With PET-MAD-S 1.6+D3(BJ) (machine-learned potential), we obtain for HgAcO₆I [P312] (+3% (101̄0) biaxial strain) a volume of 16 Å³ per atom.